Simulation summary

| Formula | Symmetry | Case | Theory | Remark | Result |
|---|---|---|---|---|---|
| zirconium antimonide ZrSb2 | Fddd | - | PBE | - | N(E) within ~0.2 eV of EF 0.670 states/eV per atom |
| chromium hafnium niobium nitride CrHf4NbN6 | P-3m1 | uniaxial ε_[0001] = +2.4%, ε⊥ = 0 | HSEsol | - | net magnetic moment μ 0.17 μB/atom |
| barium aluminum tin oxide BaAl2SnO6 | Imm2 | - | SevenNet-0 (machine-learned potential) | without LO-TO splitting | ω_max(Γ) 749 1/cm |
| IrInP | F-43m | - | PET-MAD-S 1.6 (machine-learned potential) | - | ΔHf -0.11 eV/atom |
| InAlTe2 | R-3m | - | SevenNet-l3i5 (machine-learned potential) | - | single-crystal elastic constant C44 16.31 GPa; VRH Poisson's ratio 0.313; longitudinal wave velocity of the polycrystalline aggregate 2.994 km/s; polycrystalline shear wave velocity 1.561 km/s; Debye temperature from elastic constants 168.6 K |
| vanadium nitride VN | P6_3/mmc | NiAs-type before relaxation | r²SCAN | doubtful: it includes the strain energy of another functional's geometry | structural energy difference relative to the P63/mmc form 48.80 meV per atom |
| intermetallic RuFe2Pt | P4/mmm | +0.5% (001) biaxial strain | PET-OMat-S (machine-learned potential) | - | mean atomic volume 13.2 Å^3/atom |
| PbSi2N4 | Cc | - | r²SCAN | doubtful: it includes the strain energy of another functional's geometry | ΔHf -0.25 eV/atom |
| TaMoNbWN4 | Pmm2 | +4.5% shear strain between [100] and [010] | r²SCAN | - | N(E) within ~0.2 eV of EF 0.380 states/eV per atom; ΔE vs. the undeformed cell 11.52 meV per atom; shear stress τ 7.804 GPa |
| SiWO5 | Pm | +1.5% biaxial strain in the (001) plane | PBE | - | theoretical lowest direct bandgap 2.496 eV |
| Bi2OTeCl2 | P-4m2 | - | PBE | - | theoretical band gap Eg 0.36 eV |
| Ge2N2O | Cmc2_1 | - | LDA | - | mh* (harmonic average over directions) 1.576 m0 |
| TaNb5As2P4 | Imm2 | -0.5% uniaxial strain along [001] | SevenNet-0 (machine-learned potential) | - | mean atomic volume 16.8 Å^3/atom |
| SmTe | P63/mmc | started as NiAs type | PBE | - | net magnetic moment μ 3.00 μB/atom |
| 211 MAX phase Zr2CAl | - | - | SevenNet-0 (machine-learned potential) | - | single-crystal elastic constant C44 48.62 GPa; VRH Poisson's ratio 0.333; longitudinal wave velocity of the polycrystalline aggregate 5.890 km/s; polycrystalline shear wave velocity 2.949 km/s; Debye temperature from elastic constants 378.7 K |
| barium zirconium hafnium oxide Ba2Zr2Hf3O12 | R-3 | - | PET-OMat-S (machine-learned potential) | - | mean atomic volume 14.4 Å^3/atom |